Relaxed structures from a DFT study of these cases:
- a 2-atom Co cluster on bare wurtzite ZnO(10-10)
- a single Co adatom on bare wurtzite ZnO(10-10)
- a 3-atom Co cluster on bare wurtzite ZnO(10-10)
- a 4-atom Co cluster on bare wurtzite ZnO(10-10)
- a 5-atom Co cluster on bare wurtzite ZnO(10-10)
- a 6-atom Co cluster on bare wurtzite ZnO(10-10)

They can include metastable forms and reference structures, such as a clean host or a free molecule. Learned potentials proposed many of the starting structures, and made any amorphous part.

A slab (Co5O64Zn64, net moment 11 μB), relaxed in r2SCAN+rVV10 with the first 64 atoms held:
133
Lattice="12.9027 0 0 0 10.3924 0 0 0 27.8" pbc="T T F"
O 1.607 1.972 2
O 4.833 1.972 2
O 8.059 1.972 2
O 11.284 1.972 2
O 1.607 7.168 2
O 4.833 7.168 2
O 8.059 7.168 2
O 11.284 7.168 2
Zn 1.607 0.163 2.344
Zn 4.833 0.163 2.344
Zn 8.059 0.163 2.344
Zn 11.284 0.163 2.344
Zn 1.607 5.359 2.344
Zn 4.833 5.359 2.344
Zn 8.059 5.359 2.344
Zn 11.284 5.359 2.344
Zn 3.22 2.578 2.815
Zn 6.446 2.578 2.815
Zn 9.671 2.578 2.815
Zn 12.897 2.578 2.815
Zn 3.22 7.774 2.815
Zn 6.446 7.774 2.815
Zn 9.671 7.774 2.815
Zn 12.897 7.774 2.815
O 3.22 4.541 2.964
O 6.446 4.541 2.964
O 9.671 4.541 2.964
O 12.897 4.541 2.964
O 3.22 9.737 2.964
O 6.446 9.737 2.964
O 9.671 9.737 2.964
O 12.897 9.737 2.964
O 3.22 1.941 4.765
O 6.446 1.941 4.765
O 9.671 1.941 4.765
O 12.897 1.941 4.765
O 3.22 7.137 4.765
O 6.446 7.137 4.765
O 9.671 7.137 4.765
O 12.897 7.137 4.765
Zn 3.22 5.179 4.878
Zn 6.446 5.179 4.878
Zn 9.671 5.179 4.878
Zn 12.897 5.179 4.878
Zn 3.22 10.376 4.878
Zn 6.446 10.376 4.878
Zn 9.671 10.376 4.878
Zn 12.897 10.376 4.878
Zn 1.607 2.556 5.675
Zn 4.833 2.556 5.675
Zn 8.059 2.556 5.675
Zn 11.284 2.556 5.675
Zn 1.607 7.752 5.675
Zn 4.833 7.752 5.675
Zn 8.059 7.752 5.675
Zn 11.284 7.752 5.675
O 1.607 4.53 5.758
O 4.833 4.53 5.758
O 8.059 4.53 5.758
O 11.284 4.53 5.758
O 1.607 9.726 5.758
O 4.833 9.726 5.758
O 8.059 9.726 5.758
O 11.284 9.726 5.758
O 8.062 7.13 7.546
O 11.284 7.129 7.544
O 1.607 1.931 7.567
O 4.83 1.93 7.566
O 8.049 1.946 7.565
O 11.292 1.947 7.565
Zn 1.607 5.167 7.642
Zn 4.832 5.167 7.642
Zn 8.058 5.17 7.625
Zn 11.287 5.17 7.625
O 1.591 7.14 7.58
O 4.852 7.14 7.582
Zn 1.621 10.341 7.637
Zn 4.817 10.341 7.637
Zn 8.034 10.364 7.614
Zn 11.307 10.365 7.614
Zn 3.219 2.58 8.449
Zn 6.436 2.581 8.449
Zn 9.67 2.56 8.437
Zn 9.674 7.802 8.444
Zn 0.002 2.581 8.451
Zn 3.221 7.761 8.463
Zn 6.487 7.767 8.5
Zn 12.858 7.769 8.497
O 6.442 9.737 8.542
O 12.898 9.739 8.544
O 9.671 9.771 8.492
O 3.22 4.542 8.57
O 6.459 4.542 8.572
O 9.673 4.521 8.56
O 12.885 4.541 8.574
O 3.219 9.727 8.574
O 9.679 7.203 10.27
O 3.218 1.923 10.367
O 6.438 1.922 10.368
O 9.669 1.893 10.351
O 12.896 1.924 10.373
Zn 9.68 5.265 10.378
O 3.222 7.134 10.391
O 6.506 7.157 10.398
O 12.847 7.158 10.391
Zn 0.046 10.332 10.446
Zn 6.386 10.331 10.444
Zn 9.666 10.283 10.378
Zn 0.025 5.207 10.472
Zn 3.22 5.171 10.523
Zn 6.417 5.205 10.468
Zn 3.219 10.34 10.524
Zn 8.061 2.644 11.03
Zn 1.612 2.745 10.988
Zn 4.824 2.746 10.989
Zn 11.272 2.654 11.027
Zn 1.582 7.921 11.013
Zn 4.864 7.916 11.015
O 1.593 4.556 11.339
O 4.849 4.558 11.337
O 8.021 9.726 11.275
O 11.313 9.716 11.271
O 8.067 4.5 11.357
O 11.28 4.508 11.363
O 1.605 9.743 11.354
O 4.83 9.739 11.355
Zn 8.122 7.698 11.47
Zn 11.244 7.669 11.487
Co 8.532 5.662 12.836
Co 10.858 5.634 12.891
Co 10.689 9.668 13.044
Co 8.595 9.665 13.081
Co 9.673 7.56 13.539

A slab (Co5O64Zn64, net moment 11 μB), relaxed in r2SCAN+rVV10 with the first 64 atoms held:
133
Lattice="12.9027 0 0 0 10.3924 0 0 0 27.8" pbc="T T F"
O 1.607 1.972 2
O 4.833 1.972 2
O 8.059 1.972 2
O 11.284 1.972 2
O 1.607 7.168 2
O 4.833 7.168 2
O 8.059 7.168 2
O 11.284 7.168 2
Zn 1.607 0.163 2.344
Zn 4.833 0.163 2.344
Zn 8.059 0.163 2.344
Zn 11.284 0.163 2.344
Zn 1.607 5.359 2.344
Zn 4.833 5.359 2.344
Zn 8.059 5.359 2.344
Zn 11.284 5.359 2.344
Zn 3.22 2.578 2.815
Zn 6.446 2.578 2.815
Zn 9.671 2.578 2.815
Zn 12.897 2.578 2.815
Zn 3.22 7.774 2.815
Zn 6.446 7.774 2.815
Zn 9.671 7.774 2.815
Zn 12.897 7.774 2.815
O 3.22 4.541 2.964
O 6.446 4.541 2.964
O 9.671 4.541 2.964
O 12.897 4.541 2.964
O 3.22 9.737 2.964
O 6.446 9.737 2.964
O 9.671 9.737 2.964
O 12.897 9.737 2.964
O 3.22 1.941 4.765
O 6.446 1.941 4.765
O 9.671 1.941 4.765
O 12.897 1.941 4.765
O 3.22 7.137 4.765
O 6.446 7.137 4.765
O 9.671 7.137 4.765
O 12.897 7.137 4.765
Zn 3.22 5.179 4.878
Zn 6.446 5.179 4.878
Zn 9.671 5.179 4.878
Zn 12.897 5.179 4.878
Zn 3.22 10.376 4.878
Zn 6.446 10.376 4.878
Zn 9.671 10.376 4.878
Zn 12.897 10.376 4.878
Zn 1.607 2.556 5.675
Zn 4.833 2.556 5.675
Zn 8.059 2.556 5.675
Zn 11.284 2.556 5.675
Zn 1.607 7.752 5.675
Zn 4.833 7.752 5.675
Zn 8.059 7.752 5.675
Zn 11.284 7.752 5.675
O 1.607 4.53 5.758
O 4.833 4.53 5.758
O 8.059 4.53 5.758
O 11.284 4.53 5.758
O 1.607 9.726 5.758
O 4.833 9.726 5.758
O 8.059 9.726 5.758
O 11.284 9.726 5.758
O 1.621 1.917 7.548
O 4.819 1.917 7.548
O 8.045 1.923 7.529
O 11.298 1.923 7.529
Zn 4.828 5.145 7.65
Zn 8.048 5.175 7.627
Zn 11.294 5.175 7.627
O 1.601 7.124 7.578
O 4.838 7.124 7.578
O 8.061 7.141 7.573
O 11.281 7.141 7.573
Zn 1.601 10.337 7.646
Zn 4.838 10.337 7.646
Zn 8.062 10.346 7.631
Zn 11.281 10.346 7.631
Zn 1.612 5.145 7.65
Zn 9.672 2.674 8.296
Zn 0.004 2.607 8.382
Zn 6.436 2.607 8.383
Zn 3.22 7.777 8.45
Zn 3.22 2.544 8.466
Zn 6.449 7.746 8.476
Zn 9.671 7.716 8.493
Zn 12.893 7.745 8.476
O 3.22 4.513 8.574
O 6.463 4.565 8.596
O 9.671 4.62 8.598
O 12.879 4.564 8.596
O 3.22 9.736 8.583
O 6.467 9.71 8.585
O 9.671 9.685 8.579
O 12.875 9.71 8.585
O 9.674 1.962 10.089
O 0.069 1.927 10.238
O 6.374 1.928 10.238
Zn 9.671 0.04 10.383
O 3.221 1.924 10.398
O 3.22 7.113 10.366
O 6.508 7.132 10.428
O 12.833 7.132 10.428
Zn 3.22 5.147 10.515
Zn 6.493 5.141 10.542
Zn 9.671 5.144 10.534
Zn 12.848 5.141 10.543
O 9.671 7.157 10.474
Zn 3.22 10.348 10.543
Zn 0.061 10.381 10.469
Zn 6.38 10.382 10.468
Zn 8.047 2.48 11.013
Zn 11.301 2.478 11.014
Zn 1.607 2.768 10.995
Zn 4.836 2.768 10.995
Zn 1.602 7.894 11.003
Zn 4.837 7.896 11.002
Zn 8.064 8.012 11.081
Zn 11.277 8.012 11.082
O 1.585 4.581 11.349
O 4.854 4.58 11.349
O 1.598 9.71 11.357
O 4.843 9.711 11.356
O 8.092 4.467 11.466
O 11.249 4.466 11.467
O 8.072 9.876 11.47
O 11.27 9.876 11.471
Co 8.406 0.847 12.849
Co 10.933 0.848 12.849
Co 8.412 3.442 13.112
Co 10.921 3.441 13.111
Co 9.666 2.024 14.316

A slab (Co5O64Zn64, net moment 11 μB), relaxed in r2SCAN+rVV10 with the first 64 atoms held:
133
Lattice="12.9027 0 0 0 10.3924 0 0 0 27.8" pbc="T T F"
O 1.607 1.972 2
O 4.833 1.972 2
O 8.059 1.972 2
O 11.284 1.972 2
O 1.607 7.168 2
O 4.833 7.168 2
O 8.059 7.168 2
O 11.284 7.168 2
Zn 1.607 0.163 2.344
Zn 4.833 0.163 2.344
Zn 8.059 0.163 2.344
Zn 11.284 0.163 2.344
Zn 1.607 5.359 2.344
Zn 4.833 5.359 2.344
Zn 8.059 5.359 2.344
Zn 11.284 5.359 2.344
Zn 3.22 2.578 2.815
Zn 6.446 2.578 2.815
Zn 9.671 2.578 2.815
Zn 12.897 2.578 2.815
Zn 3.22 7.774 2.815
Zn 6.446 7.774 2.815
Zn 9.671 7.774 2.815
Zn 12.897 7.774 2.815
O 3.22 4.541 2.964
O 6.446 4.541 2.964
O 9.671 4.541 2.964
O 12.897 4.541 2.964
O 3.22 9.737 2.964
O 6.446 9.737 2.964
O 9.671 9.737 2.964
O 12.897 9.737 2.964
O 3.22 1.941 4.765
O 6.446 1.941 4.765
O 9.671 1.941 4.765
O 12.897 1.941 4.765
O 3.22 7.137 4.765
O 6.446 7.137 4.765
O 9.671 7.137 4.765
O 12.897 7.137 4.765
Zn 3.22 5.179 4.878
Zn 6.446 5.179 4.878
Zn 9.671 5.179 4.878
Zn 12.897 5.179 4.878
Zn 3.22 10.376 4.878
Zn 6.446 10.376 4.878
Zn 9.671 10.376 4.878
Zn 12.897 10.376 4.878
Zn 1.607 2.556 5.675
Zn 4.833 2.556 5.675
Zn 8.059 2.556 5.675
Zn 11.284 2.556 5.675
Zn 1.607 7.752 5.675
Zn 4.833 7.752 5.675
Zn 8.059 7.752 5.675
Zn 11.284 7.752 5.675
O 1.607 4.53 5.758
O 4.833 4.53 5.758
O 8.059 4.53 5.758
O 11.284 4.53 5.758
O 1.607 9.726 5.758
O 4.833 9.726 5.758
O 8.059 9.726 5.758
O 11.284 9.726 5.758
O 1.599 1.936 7.533
O 1.603 7.121 7.548
O 4.85 7.117 7.538
O 11.274 7.109 7.539
O 4.818 1.945 7.552
O 8.056 1.927 7.567
O 11.303 1.945 7.58
Zn 1.589 5.152 7.634
Zn 4.827 5.15 7.633
O 8.058 7.123 7.566
Zn 8.058 10.342 7.648
Zn 1.611 10.37 7.621
Zn 4.848 10.373 7.624
Zn 11.28 10.365 7.643
Zn 8.062 5.145 7.652
Zn 11.294 5.133 7.655
Zn 6.426 2.596 8.438
Zn 3.225 7.757 8.407
Zn 9.68 7.755 8.447
Zn 12.889 7.792 8.41
Zn 0.034 2.546 8.514
Zn 3.191 2.589 8.46
Zn 9.677 2.565 8.464
Zn 6.443 7.735 8.46
O 3.232 9.716 8.52
O 0.008 9.752 8.549
O 0.012 4.514 8.591
O 9.673 4.527 8.569
O 3.205 4.554 8.573
O 6.432 4.557 8.575
O 6.431 9.706 8.573
O 9.674 9.722 8.569
O 3.116 1.87 10.247
O 12.773 7.145 10.25
O 6.435 1.943 10.309
O 3.372 7.164 10.273
O 0.058 1.878 10.39
O 9.672 1.938 10.388
Zn 3.277 5.171 10.445
O 6.435 7.104 10.395
O 9.661 7.096 10.362
Zn 3.172 10.302 10.387
Zn 6.509 0.004 10.46
Zn 6.402 5.111 10.527
Zn 9.683 5.125 10.53
Zn 12.848 5.169 10.483
Zn 0.026 10.274 10.49
Zn 9.673 10.368 10.52
Zn 8.035 2.744 10.988
Zn 11.342 2.659 11.036
Zn 8.064 7.909 10.985
Zn 4.876 8.007 11.005
Zn 11.245 7.978 10.97
Zn 1.605 7.455 11.127
Zn 4.745 2.402 11.212
O 11.299 4.486 11.336
O 8.039 4.558 11.34
O 1.618 9.374 11.299
O 8.057 9.723 11.332
O 4.792 4.435 11.386
O 4.853 9.838 11.43
O 11.296 9.782 11.353
O 1.613 5.488 11.497
Co 1.602 2.066 11.555
Co 2.08 0.057 12.815
Zn 1.923 4.24 12.9
Co 4.414 0.669 12.961
Co 4.409 3.632 13.208
Co 2.746 2.155 13.511

A slab (Co5O64Zn64, net moment 10.3 μB), relaxed in PBEsol with the first 64 atoms held:
133
Lattice="12.9027 0 0 0 10.3924 0 0 0 27.8" pbc="T T F"
O 1.607 1.972 2
O 4.833 1.972 2
O 8.059 1.972 2
O 11.284 1.972 2
O 1.607 7.168 2
O 4.833 7.168 2
O 8.059 7.168 2
O 11.284 7.168 2
Zn 1.607 0.163 2.344
Zn 4.833 0.163 2.344
Zn 8.059 0.163 2.344
Zn 11.284 0.163 2.344
Zn 1.607 5.359 2.344
Zn 4.833 5.359 2.344
Zn 8.059 5.359 2.344
Zn 11.284 5.359 2.344
Zn 3.22 2.578 2.815
Zn 6.446 2.578 2.815
Zn 9.671 2.578 2.815
Zn 12.897 2.578 2.815
Zn 3.22 7.774 2.815
Zn 6.446 7.774 2.815
Zn 9.671 7.774 2.815
Zn 12.897 7.774 2.815
O 3.22 4.541 2.964
O 6.446 4.541 2.964
O 9.671 4.541 2.964
O 12.897 4.541 2.964
O 3.22 9.737 2.964
O 6.446 9.737 2.964
O 9.671 9.737 2.964
O 12.897 9.737 2.964
O 3.22 1.941 4.765
O 6.446 1.941 4.765
O 9.671 1.941 4.765
O 12.897 1.941 4.765
O 3.22 7.137 4.765
O 6.446 7.137 4.765
O 9.671 7.137 4.765
O 12.897 7.137 4.765
Zn 3.22 5.179 4.878
Zn 6.446 5.179 4.878
Zn 9.671 5.179 4.878
Zn 12.897 5.179 4.878
Zn 3.22 10.376 4.878
Zn 6.446 10.376 4.878
Zn 9.671 10.376 4.878
Zn 12.897 10.376 4.878
Zn 1.607 2.556 5.675
Zn 4.833 2.556 5.675
Zn 8.059 2.556 5.675
Zn 11.284 2.556 5.675
Zn 1.607 7.752 5.675
Zn 4.833 7.752 5.675
Zn 8.059 7.752 5.675
Zn 11.284 7.752 5.675
O 1.607 4.53 5.758
O 4.833 4.53 5.758
O 8.059 4.53 5.758
O 11.284 4.53 5.758
O 1.607 9.726 5.758
O 4.833 9.726 5.758
O 8.059 9.726 5.758
O 11.284 9.726 5.758
O 8.049 7.131 7.549
O 11.294 7.131 7.55
O 1.607 1.929 7.575
O 4.833 1.929 7.575
O 8.049 1.953 7.579
O 11.293 1.953 7.579
Zn 1.613 5.165 7.639
Zn 4.827 5.165 7.639
Zn 8.056 5.168 7.624
Zn 11.287 5.168 7.624
O 1.588 7.141 7.593
O 4.852 7.141 7.593
Zn 1.621 10.339 7.639
Zn 4.819 10.339 7.639
Zn 8.031 10.372 7.613
Zn 11.311 10.372 7.613
Zn 9.671 7.832 8.384
Zn 0.008 2.586 8.46
Zn 3.22 2.579 8.459
Zn 6.432 2.586 8.46
Zn 9.671 2.56 8.451
Zn 3.22 7.767 8.466
Zn 6.479 7.771 8.509
Zn 12.863 7.772 8.509
O 9.671 9.798 8.528
O 3.22 4.543 8.588
O 6.457 4.55 8.589
O 9.671 4.523 8.583
O 12.885 4.55 8.59
O 3.22 9.733 8.597
O 6.449 9.743 8.574
O 12.894 9.743 8.574
O 9.671 7.215 10.206
O -0.001 1.93 10.398
O 3.22 1.922 10.389
O 6.44 1.93 10.398
O 9.672 1.923 10.405
Zn 9.671 5.275 10.382
O 3.22 7.137 10.405
O 6.507 7.17 10.432
O 12.835 7.171 10.432
Zn 9.672 10.322 10.406
Zn 0.06 5.218 10.471
Zn 3.22 5.174 10.537
Zn 6.38 5.218 10.471
Zn 0.065 10.347 10.465
Zn 3.22 10.344 10.55
Zn 6.375 10.346 10.466
Zn 8.051 2.688 11.038
Zn 11.291 2.689 11.039
Zn 1.622 2.769 10.994
Zn 4.818 2.769 10.994
Zn 1.588 7.943 11.009
Zn 4.852 7.943 11.009
O 8.025 9.735 11.338
O 11.319 9.734 11.338
O 8.025 4.538 11.408
O 11.318 4.539 11.408
O 1.601 4.572 11.384
O 4.839 4.572 11.384
Zn 8.156 7.701 11.412
Zn 11.185 7.702 11.411
O 1.606 9.754 11.402
O 4.834 9.754 11.402
Co 8.606 5.682 12.789
Co 10.738 5.684 12.789
Co 8.632 9.642 13.079
Co 10.712 9.64 13.079
Co 9.67 7.565 13.452

A slab (Co5O64Zn64, net moment 10.6 μB), relaxed in rev-vdW-DF2 with the first 64 atoms held:
133
Lattice="12.9027 0 0 0 10.3924 0 0 0 27.8" pbc="T T F"
O 1.607 1.972 2
O 4.833 1.972 2
O 8.059 1.972 2
O 11.284 1.972 2
O 1.607 7.168 2
O 4.833 7.168 2
O 8.059 7.168 2
O 11.284 7.168 2
Zn 1.607 0.163 2.344
Zn 4.833 0.163 2.344
Zn 8.059 0.163 2.344
Zn 11.284 0.163 2.344
Zn 1.607 5.359 2.344
Zn 4.833 5.359 2.344
Zn 8.059 5.359 2.344
Zn 11.284 5.359 2.344
Zn 3.22 2.578 2.815
Zn 6.446 2.578 2.815
Zn 9.671 2.578 2.815
Zn 12.897 2.578 2.815
Zn 3.22 7.774 2.815
Zn 6.446 7.774 2.815
Zn 9.671 7.774 2.815
Zn 12.897 7.774 2.815
O 3.22 4.541 2.964
O 6.446 4.541 2.964
O 9.671 4.541 2.964
O 12.897 4.541 2.964
O 3.22 9.737 2.964
O 6.446 9.737 2.964
O 9.671 9.737 2.964
O 12.897 9.737 2.964
O 3.22 1.941 4.765
O 6.446 1.941 4.765
O 9.671 1.941 4.765
O 12.897 1.941 4.765
O 3.22 7.137 4.765
O 6.446 7.137 4.765
O 9.671 7.137 4.765
O 12.897 7.137 4.765
Zn 3.22 5.179 4.878
Zn 6.446 5.179 4.878
Zn 9.671 5.179 4.878
Zn 12.897 5.179 4.878
Zn 3.22 10.376 4.878
Zn 6.446 10.376 4.878
Zn 9.671 10.376 4.878
Zn 12.897 10.376 4.878
Zn 1.607 2.556 5.675
Zn 4.833 2.556 5.675
Zn 8.059 2.556 5.675
Zn 11.284 2.556 5.675
Zn 1.607 7.752 5.675
Zn 4.833 7.752 5.675
Zn 8.059 7.752 5.675
Zn 11.284 7.752 5.675
O 1.607 4.53 5.758
O 4.833 4.53 5.758
O 8.059 4.53 5.758
O 11.284 4.53 5.758
O 1.607 9.726 5.758
O 4.833 9.726 5.758
O 8.059 9.726 5.758
O 11.284 9.726 5.758
O 1.608 1.931 7.598
O 4.832 1.931 7.598
O 8.049 1.951 7.598
O 11.294 1.951 7.598
Zn 8.051 5.158 7.646
Zn 11.292 5.158 7.646
O 1.589 7.142 7.615
O 4.85 7.142 7.614
O 8.05 7.133 7.573
O 11.293 7.133 7.573
Zn 8.029 10.359 7.636
Zn 11.314 10.359 7.636
Zn 1.614 5.156 7.667
Zn 4.826 5.155 7.667
Zn 1.622 10.33 7.667
Zn 4.817 10.33 7.667
Zn 9.671 2.546 8.507
Zn 0.006 2.571 8.521
Zn 3.22 2.565 8.523
Zn 6.434 2.571 8.522
Zn 3.22 7.754 8.531
Zn 9.671 7.799 8.464
O 6.457 4.548 8.647
O 9.671 4.521 8.621
O 12.886 4.548 8.647
Zn 6.478 7.757 8.567
Zn 12.864 7.757 8.567
O 6.449 9.742 8.634
O 12.894 9.742 8.633
O 9.671 9.782 8.568
O 3.22 4.544 8.651
O 3.22 9.734 8.659
O 9.672 7.203 10.31
Zn 9.671 5.252 10.439
O 3.22 1.922 10.47
O 6.446 1.929 10.475
O 9.671 1.917 10.469
O 12.896 1.93 10.474
Zn 0.049 5.2 10.549
Zn 6.392 5.2 10.549
O 3.22 7.136 10.486
O 6.512 7.167 10.508
O 12.832 7.167 10.508
Zn 0.057 10.332 10.544
Zn 6.383 10.331 10.545
Zn 9.671 10.302 10.452
Zn 3.22 5.16 10.623
Zn 3.22 10.332 10.634
Zn 1.618 2.741 11.151
Zn 4.822 2.742 11.151
Zn 8.057 2.657 11.194
Zn 11.285 2.658 11.194
Zn 1.585 7.917 11.163
Zn 4.856 7.916 11.163
O 8.043 9.739 11.45
O 11.3 9.74 11.448
O 8.053 4.538 11.514
O 11.29 4.54 11.515
O 1.592 4.569 11.499
O 4.848 4.57 11.499
Zn 8.147 7.696 11.538
Zn 11.196 7.694 11.538
O 1.599 9.752 11.518
O 4.841 9.75 11.518
Co 8.587 5.67 12.952
Co 10.76 5.672 12.954
Co 8.621 9.693 13.224
Co 10.725 9.692 13.223
Co 9.67 7.564 13.6

A slab (Co5O64Zn64, net moment 9 μB), relaxed in PBEsol with the first 64 atoms held:
133
Lattice="12.9027 0 0 0 10.3924 0 0 0 27.8" pbc="T T F"
O 1.607 1.972 2
O 4.833 1.972 2
O 8.059 1.972 2
O 11.284 1.972 2
O 1.607 7.168 2
O 4.833 7.168 2
O 8.059 7.168 2
O 11.284 7.168 2
Zn 1.607 0.163 2.344
Zn 4.833 0.163 2.344
Zn 8.059 0.163 2.344
Zn 11.284 0.163 2.344
Zn 1.607 5.359 2.344
Zn 4.833 5.359 2.344
Zn 8.059 5.359 2.344
Zn 11.284 5.359 2.344
Zn 3.22 2.578 2.815
Zn 6.446 2.578 2.815
Zn 9.671 2.578 2.815
Zn 12.897 2.578 2.815
Zn 3.22 7.774 2.815
Zn 6.446 7.774 2.815
Zn 9.671 7.774 2.815
Zn 12.897 7.774 2.815
O 3.22 4.541 2.964
O 6.446 4.541 2.964
O 9.671 4.541 2.964
O 12.897 4.541 2.964
O 3.22 9.737 2.964
O 6.446 9.737 2.964
O 9.671 9.737 2.964
O 12.897 9.737 2.964
O 3.22 1.941 4.765
O 6.446 1.941 4.765
O 9.671 1.941 4.765
O 12.897 1.941 4.765
O 3.22 7.137 4.765
O 6.446 7.137 4.765
O 9.671 7.137 4.765
O 12.897 7.137 4.765
Zn 3.22 5.179 4.878
Zn 6.446 5.179 4.878
Zn 9.671 5.179 4.878
Zn 12.897 5.179 4.878
Zn 3.22 10.376 4.878
Zn 6.446 10.376 4.878
Zn 9.671 10.376 4.878
Zn 12.897 10.376 4.878
Zn 1.607 2.556 5.675
Zn 4.833 2.556 5.675
Zn 8.059 2.556 5.675
Zn 11.284 2.556 5.675
Zn 1.607 7.752 5.675
Zn 4.833 7.752 5.675
Zn 8.059 7.752 5.675
Zn 11.284 7.752 5.675
O 1.607 4.53 5.758
O 4.833 4.53 5.758
O 8.059 4.53 5.758
O 11.284 4.53 5.758
O 1.607 9.726 5.758
O 4.833 9.726 5.758
O 8.059 9.726 5.758
O 11.284 9.726 5.758
O 1.632 1.909 7.548
O 4.809 1.909 7.548
O 8.023 1.919 7.529
O 11.319 1.919 7.53
Zn 8.044 5.181 7.631
Zn 11.298 5.181 7.631
O 1.597 7.125 7.589
O 4.842 7.124 7.589
O 8.063 7.144 7.586
O 11.279 7.144 7.586
Zn 1.607 10.326 7.648
Zn 4.833 10.327 7.647
Zn 8.062 10.336 7.634
Zn 11.281 10.336 7.635
Zn 1.612 5.147 7.654
Zn 4.828 5.147 7.654
Zn 9.671 2.705 8.197
Zn 0.03 2.615 8.37
Zn 6.412 2.614 8.373
Zn 3.221 2.547 8.473
Zn 6.452 7.742 8.499
Zn 9.671 7.701 8.527
Zn 12.89 7.742 8.5
Zn 3.22 7.772 8.464
O 3.22 4.517 8.598
O 6.467 4.568 8.631
O 9.671 4.633 8.632
O 12.876 4.568 8.631
O 3.22 9.733 8.605
O 6.466 9.71 8.602
O 9.671 9.674 8.597
O 12.877 9.71 8.603
O 9.67 1.947 9.982
O 0.107 1.925 10.246
O 6.338 1.925 10.25
Zn 9.67 0.038 10.389
O 3.221 1.914 10.411
O 3.219 7.115 10.39
Zn 3.22 5.158 10.539
O 6.523 7.14 10.473
O 12.817 7.141 10.475
O 9.672 7.163 10.547
Zn 0.1 10.378 10.474
Zn 6.338 10.377 10.473
Zn 6.482 5.156 10.577
Zn 9.672 5.155 10.576
Zn 12.86 5.157 10.579
Zn 3.22 10.338 10.566
Zn 8.047 2.509 10.825
Zn 11.3 2.514 10.811
Zn 1.633 2.803 10.99
Zn 4.81 2.802 10.991
Zn 1.601 7.907 11.017
Zn 4.837 7.906 11.017
Zn 8.064 8.066 11.116
Zn 11.276 8.071 11.115
O 1.588 4.599 11.404
O 4.852 4.599 11.404
O 1.606 9.716 11.414
O 4.834 9.715 11.414
O 8.081 4.398 11.525
O 11.261 4.395 11.523
O 8.043 9.945 11.524
O 11.297 9.951 11.525
Co 8.555 0.947 12.738
Co 10.775 0.964 12.727
Co 8.595 3.272 12.983
Co 10.744 3.256 12.973
Co 9.638 1.903 14.443

A slab (Co5O64Zn64, net moment 9 μB), relaxed in rev-vdW-DF2 with the first 64 atoms held:
133
Lattice="12.9027 0 0 0 10.3924 0 0 0 27.8" pbc="T T F"
O 1.607 1.972 2
O 4.833 1.972 2
O 8.059 1.972 2
O 11.284 1.972 2
O 1.607 7.168 2
O 4.833 7.168 2
O 8.059 7.168 2
O 11.284 7.168 2
Zn 1.607 0.163 2.344
Zn 4.833 0.163 2.344
Zn 8.059 0.163 2.344
Zn 11.284 0.163 2.344
Zn 1.607 5.359 2.344
Zn 4.833 5.359 2.344
Zn 8.059 5.359 2.344
Zn 11.284 5.359 2.344
Zn 3.22 2.578 2.815
Zn 6.446 2.578 2.815
Zn 9.671 2.578 2.815
Zn 12.897 2.578 2.815
Zn 3.22 7.774 2.815
Zn 6.446 7.774 2.815
Zn 9.671 7.774 2.815
Zn 12.897 7.774 2.815
O 3.22 4.541 2.964
O 6.446 4.541 2.964
O 9.671 4.541 2.964
O 12.897 4.541 2.964
O 3.22 9.737 2.964
O 6.446 9.737 2.964
O 9.671 9.737 2.964
O 12.897 9.737 2.964
O 3.22 1.941 4.765
O 6.446 1.941 4.765
O 9.671 1.941 4.765
O 12.897 1.941 4.765
O 3.22 7.137 4.765
O 6.446 7.137 4.765
O 9.671 7.137 4.765
O 12.897 7.137 4.765
Zn 3.22 5.179 4.878
Zn 6.446 5.179 4.878
Zn 9.671 5.179 4.878
Zn 12.897 5.179 4.878
Zn 3.22 10.376 4.878
Zn 6.446 10.376 4.878
Zn 9.671 10.376 4.878
Zn 12.897 10.376 4.878
Zn 1.607 2.556 5.675
Zn 4.833 2.556 5.675
Zn 8.059 2.556 5.675
Zn 11.284 2.556 5.675
Zn 1.607 7.752 5.675
Zn 4.833 7.752 5.675
Zn 8.059 7.752 5.675
Zn 11.284 7.752 5.675
O 1.607 4.53 5.758
O 4.833 4.53 5.758
O 8.059 4.53 5.758
O 11.284 4.53 5.758
O 1.607 9.726 5.758
O 4.833 9.726 5.758
O 8.059 9.726 5.758
O 11.284 9.726 5.758
O 8.025 1.921 7.55
O 1.634 1.912 7.569
O 4.811 1.913 7.571
O 11.317 1.923 7.552
O 1.598 7.129 7.611
O 4.84 7.127 7.61
O 8.062 7.144 7.606
O 11.281 7.144 7.606
Zn 1.613 5.141 7.681
Zn 4.828 5.139 7.681
Zn 8.045 5.169 7.659
Zn 11.298 5.169 7.659
Zn 1.608 10.319 7.674
Zn 4.829 10.32 7.672
Zn 8.057 10.328 7.656
Zn 11.286 10.329 7.656
Zn 9.668 2.678 8.283
Zn 0.031 2.602 8.43
Zn 6.415 2.597 8.44
Zn 3.222 2.534 8.538
Zn 3.22 7.76 8.528
Zn 6.452 7.727 8.558
Zn 9.672 7.688 8.581
Zn 12.889 7.729 8.561
O 9.671 9.673 8.633
O 3.22 4.518 8.655
O 6.467 4.566 8.686
O 9.671 4.625 8.689
O 12.877 4.569 8.688
O 3.22 9.735 8.667
O 6.463 9.709 8.654
O 12.878 9.712 8.658
O 9.669 1.931 10.087
O 0.103 1.92 10.32
O 6.349 1.919 10.331
Zn 9.671 0 10.446
O 3.222 1.914 10.49
O 3.218 7.113 10.47
O 6.519 7.136 10.544
Zn 6.343 10.355 10.542
Zn 3.222 5.141 10.615
Zn 9.674 5.153 10.649
O 12.816 7.146 10.55
O 9.675 7.169 10.612
Zn 0.086 10.359 10.551
Zn 6.483 5.141 10.654
Zn 12.864 5.151 10.659
Zn 3.217 10.327 10.651
Zn 11.302 2.514 10.931
Zn 8.053 2.493 10.978
Zn 1.625 2.767 11.149
Zn 4.82 2.763 11.151
Zn 1.603 7.884 11.177
Zn 4.835 7.88 11.177
Zn 8.061 8.015 11.289
Zn 11.278 8.042 11.291
O 1.589 4.588 11.518
O 4.855 4.585 11.517
O 1.596 9.718 11.529
O 4.839 9.715 11.528
O 8.089 4.405 11.641
O 11.258 4.407 11.633
O 8.056 9.93 11.62
O 11.274 9.959 11.637
Co 8.511 0.896 12.91
Co 10.786 0.971 12.896
Co 8.593 3.296 13.143
Co 10.751 3.254 13.112
Co 9.546 1.857 14.611
